DFT results

| Crystal | System | Theory | Surface distortion energy [eV] | Energy cost of distorting the adsorbate from its free geometry to its adsorbed geometry [eV] | Interaction energy of adsorbate and substrate frozen in their adsorbed geometries [eV] | non-local van der Waals contribution to the adsorption energy [eV] | Zero-point energy change upon adsorption (ΔZPE) [eV] | Maximum harmonic frequency of the adsorbate [1/cm] |
|---|---|---|---|---|---|---|---|---|
| α-cristobalite SiO2(101) (4.9 single silanols per nm²) with adsorbed AlBr3 | 0.61 intact molecules per nm² | r²SCAN+rVV10 | 0.47 | 0.40 | -2.56 | -0.28 | 0.02 | 471 |